Calculated properties

Crystal & Space group & Case & Method & Remark & Formation energy per atom [eV atom⁻¹] \\
\hline
Zn5S4Se & I-4m2 & - & LDA & - & -0.81 \\
CaOsO3 & I4/mcm & - & r2SCAN & doubtful: it includes the strain energy of another functional's geometry & -1.88 \\
Ba₃Ti₄V₂O₁₅ (barium titanium vanadium oxide) & C2 & - & PBE+U & - & -3.28 \\
Ga₂Cu₂SSe₃ & - & 2D slab & PBE+D3(BJ) & doubtful: it includes the strain energy of another functional's geometry & -0.16 \\
Sr2OBr2 & Cmmm & - & SevenNet-0 (machine-learned potential) & - & -2.34 \\
Nb₄CN₂ & I4/mmm & - & PET-MAD-S 1.6 (machine-learned potential) & - & -0.99 \\
HfSiC₂ & R3m & - & PET-MAD-S 1.6 (machine-learned potential) & - & -0.13 \\
intermetallic IrCo₅ & C2/m & - & PBEsol & - & 0.05 \\